## NiAl (Pm-3m), Os migration by the vacancy mechanism, starting from Os on Al's site and a vacancy of Al, whose lowest pair has Os moved to Ni's site, rich limits set by the pure elements or spontaneous vacancies, ignoring other compounds
RPBE on r2SCAN geometries results
remark: the same calculation in r2SCAN missed its lab check; a lower, disordered structure isn't counted; an upper bound; diffusion in real samples may be far faster
Q with thermal equilibrium vacancies (Ni-rich limit): 2.36 eV
Q with thermal equilibrium vacancies (Al-rich limit): 3.40 eV

## TaC (tantalum carbide) (#225), vacancy-mediated tin diffusion, C sublattice, paired with V_C, rich limits at the elemental references or the onset of spontaneous vacancy formation, other compounds not considered
DFT-r2SCAN results
remark: this method missed its lab check; diffusion in real samples may be far faster
Q with thermal equilibrium vacancies (Ta-rich limit): 3.07 eV
Q with thermal equilibrium vacancies (C-rich limit): 3.70 eV

## Re (rhenium) (#194), vacancy-mediated indium diffusion, Re-site substitutional–vacancy pair, vacancy also on the Re site
DFT-r2SCAN results
remark: this method missed its lab check on differences between solutes
activation energy of diffusion with equilibrium vacancies: 4.72 eV
extrinsic diffusion activation energy (fixed vacancy concentration): 1.47 eV

## MoP (P-6m2), Be migration by the vacancy mechanism, on Mo's site, paired with a vacancy of Mo, rich limits set by the pure elements or spontaneous vacancies, ignoring other compounds
DFT-r2SCAN results
remark: this method missed its lab check; a structure wasn't relaxed in its final electronic state; an upper bound; diffusion in real samples may be far faster
Q with thermal equilibrium vacancies (Mo-rich limit): 5.97 eV
Q with thermal equilibrium vacancies (P-rich limit): 4.55 eV

## Mo3Si (Pm-3n), Ti migration by the vacancy mechanism, on Mo's site, paired with a vacancy of Mo, rich limits set by the pure elements or spontaneous vacancies, ignoring other compounds
optB86b-vdW on r2SCAN geometries results
remark: the same calculation in r2SCAN missed its lab check; diffusion in real samples may be far faster
Q with thermal equilibrium vacancies (Mo-rich limit): 5.22 eV
Q with thermal equilibrium vacancies (Si-rich limit): 4.82 eV

## ZrC (zirconium carbide) (#225), vacancy-mediated silver diffusion, Zr sublattice, paired with V_Zr, rich limits at the elemental references or the onset of spontaneous vacancy formation, other compounds not considered
DFT-r2SCAN results
remark: this method missed its lab check; a lower resting form isn't counted; an upper bound; a lower path may be missing; diffusion in real samples may be far faster
Q with thermal equilibrium vacancies (Zr-rich limit): 8.46 eV
Q with thermal equilibrium vacancies (C-rich limit): 7.32 eV

## RhAl (rhodium aluminide) (#221), vacancy-mediated nickel diffusion, Rh sublattice, paired with V_Rh, rich limits at the elemental references or the onset of spontaneous vacancy formation, other compounds not considered
optB86b-vdW on r2SCAN geometries results
remark: the same calculation in r2SCAN missed its lab check; an upper bound; diffusion in real samples may be far faster
Q with thermal equilibrium vacancies (Rh-rich limit): 4.94 eV
Q with thermal equilibrium vacancies (Al-rich limit): 3.21 eV

## Mo3Al (#223), vacancy-mediated copper diffusion, Mo sublattice, paired with V_Mo, rich limits at the elemental references or the onset of spontaneous vacancy formation, other compounds not considered
RPBE on r2SCAN geometries results
remark: the same calculation in r2SCAN missed its lab check; an upper bound; diffusion in real samples may be far faster
Q with thermal equilibrium vacancies (Mo-rich limit): 5.31 eV
Q with thermal equilibrium vacancies (Al-rich limit): 5.00 eV

## RuAl (Pm-3m), Sb migration by the vacancy mechanism, starting from Sb on Ru's site and a vacancy of Ru, whose lowest pair has Sb moved to Al's site, rich limits set by the pure elements or spontaneous vacancies, ignoring other compounds
PBEsol on r2SCAN geometries results
remark: the same calculation in r2SCAN missed its lab check; may not be converged with the cell's size; an upper bound; diffusion in real samples may be far faster
Q with thermal equilibrium vacancies (Ru-rich limit): 4.05 eV
Q with thermal equilibrium vacancies (Al-rich limit): 2.79 eV

## W2C (ditungsten carbide) (#162), vacancy-mediated yttrium diffusion, W sublattice, paired with V_W, rich limits at the elemental references or the onset of spontaneous vacancy formation, other compounds not considered
PBEsol on r2SCAN geometries results
remark: the same calculation in r2SCAN missed its lab check; diffusion in real samples may be far faster
Q with thermal equilibrium vacancies (W-rich limit): 4.91 eV
Q with thermal equilibrium vacancies (C-rich limit): 4.80 eV

## Ti2AlC (#194), vacancy-mediated lanthanum diffusion, Al-site substitutional–vacancy pair, vacancy also on the Al site
DFT-r2SCAN results
remark: this method missed its lab check; diffusion in real samples may be far faster
Ea for diffusion, equilibrium cv, vs. bulk Al: 3.31 eV

## RuSi (Pm-3m), Os migration by the vacancy mechanism, starting from Os on Si's site and a vacancy of Si, whose lowest pair has Os moved to Ru's site, rich limits set by the pure elements or spontaneous vacancies, ignoring other compounds
RPBE on r2SCAN geometries results
remark: the same calculation in r2SCAN missed its lab check; may not be converged with the cell's size; diffusion in real samples may be far faster
Q with thermal equilibrium vacancies (Ru-rich limit): 1.19 eV
Q with thermal equilibrium vacancies (Si-rich limit): 1.66 eV

## TiN (Fm-3m), Cd migration by the vacancy mechanism, on Ti's site, paired with a vacancy of Ti, rich limits set by the pure elements or spontaneous vacancies, ignoring other compounds
DFT-r2SCAN results
remark: this method missed its lab check; diffusion in real samples may be far faster
Q with thermal equilibrium vacancies (Ti-rich limit): 5.73 eV
Q with thermal equilibrium vacancies (N-rich limit): 3.52 eV

## V2N (divanadium nitride) (#162), vacancy-mediated manganese diffusion, substitutional on the V site, paired with a V vacancy, chemical potentials limited by the elemental phases or spontaneous vacancy formation, competing compounds neglected
RPBE on r2SCAN geometries results
remark: the same calculation in r2SCAN missed its lab check; diffusion in real samples may be far faster
Q with thermal equilibrium vacancies (V-rich limit): 4.53 eV
Q with thermal equilibrium vacancies (N-rich limit): 3.25 eV

## ScAl (#221), vacancy-mediated osmium diffusion, solute Os substituted for Sc plus an Sc vacancy as the starting pair, whose minimum-energy configuration has Os on the Al site, rich conditions bounded by the pure elements or by vacancies forming spontaneously, ignoring competing phases
RPBE on r2SCAN geometries results
remark: the same calculation in r2SCAN missed its lab check; diffusion in real samples may be far faster
Q with thermal equilibrium vacancies (Sc-rich limit): 2.07 eV
Q with thermal equilibrium vacancies (Al-rich limit): 1.21 eV

## MoC (molybdenum monocarbide) (#187), vacancy-mediated germanium diffusion, C sublattice, paired with V_C, rich limits at the elemental references or the onset of spontaneous vacancy formation, other compounds not considered
PBEsol on r2SCAN geometries results
remark: the same calculation in r2SCAN missed its lab check; diffusion in real samples may be far faster
Q with thermal equilibrium vacancies (Mo-rich limit): 4.17 eV
Q with thermal equilibrium vacancies (C-rich limit): 4.62 eV

## Ru2Al3 (#139), vacancy-mediated hafnium diffusion, solute Hf substituted for Ru plus an Ru vacancy as the starting pair, whose minimum-energy configuration has Hf on the Al site, rich conditions bounded by the pure elements or by vacancies forming spontaneously, ignoring competing phases
RPBE on r2SCAN geometries results
remark: the same calculation in r2SCAN missed its lab check; an upper bound; diffusion in real samples may be far faster
Q with thermal equilibrium vacancies (Ru-rich limit): 4.97 eV
Q with thermal equilibrium vacancies (Al-rich limit): 3.28 eV

## MoSi2 (molybdenum disilicide) (#139), vacancy-mediated indium diffusion, Si sublattice, paired with V_Si, rich limits at the elemental references or the onset of spontaneous vacancy formation, other compounds not considered
RPBE on r2SCAN geometries results
remark: the same calculation in r2SCAN missed its lab check; may not be converged with the cell's size; diffusion in real samples may be far faster
Q with thermal equilibrium vacancies (Mo-rich limit): 2.00 eV
Q with thermal equilibrium vacancies (Si-rich limit): 2.69 eV

## TiC (titanium carbide) (#225), vacancy-mediated iron diffusion, C sublattice, paired with V_C, rich limits at the elemental references or the onset of spontaneous vacancy formation, other compounds not considered
PBEsol on r2SCAN geometries results
remark: the same calculation in r2SCAN missed its lab check; a lower path may be missing; diffusion in real samples may be far faster
Q with thermal equilibrium vacancies (Ti-rich limit): 1.82 eV
Q with thermal equilibrium vacancies (C-rich limit): 2.49 eV

## VN (vanadium nitride) (#187), vacancy-mediated indium diffusion, substitutional on the V site, paired with a V vacancy, chemical potentials limited by the elemental phases or spontaneous vacancy formation, competing compounds neglected
RPBE on r2SCAN geometries results
remark: the same calculation in r2SCAN missed its lab check; a structure wasn't relaxed in its final electronic state; diffusion in real samples may be far faster
Q with thermal equilibrium vacancies (V-rich limit): 5.83 eV
Q with thermal equilibrium vacancies (N-rich limit): 3.88 eV

## Al3Sc (Pm-3m), Zr migration by the vacancy mechanism, starting from Zr on Al's site and a vacancy of Al, whose lowest pair has Zr moved to Sc's site, rich limits set by the pure elements or spontaneous vacancies, ignoring other compounds
PBEsol on r2SCAN geometries results
remark: the same calculation in r2SCAN missed its lab check; an upper bound; diffusion in real samples may be far faster
Q with thermal equilibrium vacancies (Al-rich limit): 2.56 eV
Q with thermal equilibrium vacancies (Sc-rich limit): 1.93 eV

## Nb4N3 (#139), vacancy-mediated rhenium diffusion, Nb sublattice, paired with V_Nb, rich limits at the elemental references or the onset of spontaneous vacancy formation, other compounds not considered
optB86b-vdW on r2SCAN geometries results
remark: the same calculation in r2SCAN missed its lab check; diffusion in real samples may be far faster
Q with thermal equilibrium vacancies (Nb-rich limit): 5.47 eV
Q with thermal equilibrium vacancies (N-rich limit): 3.46 eV

## HfC (hafnium carbide) (#225), vacancy-mediated tin diffusion, Hf sublattice, paired with V_Hf, rich limits at the elemental references or the onset of spontaneous vacancy formation, other compounds not considered
optB86b-vdW on r2SCAN geometries results
remark: the same calculation in r2SCAN missed its lab check; a lower resting form isn't counted; a lower path may be missing; diffusion in real samples may be far faster
Q with thermal equilibrium vacancies (Hf-rich limit): 12.25 eV
Q with thermal equilibrium vacancies (C-rich limit): 10.83 eV

## Os (osmium) (#194), vacancy-mediated tantalum diffusion, Os-site substitutional–vacancy pair, vacancy also on the Os site
optB86b-vdW on r2SCAN geometries results
remark: the same calculation in r2SCAN missed its lab check on differences between solutes
activation energy of diffusion with equilibrium vacancies: 6.25 eV
extrinsic diffusion activation energy (fixed vacancy concentration): 2.95 eV